First-principles data

LuB₄ (P4/mbm) by r2SCAN => cell volume per atom 9.8 A^3/atom
Cu₂GeTe₂S (121) (Imm2) by r2SCAN => surface formation energy 0.38 J m⁻²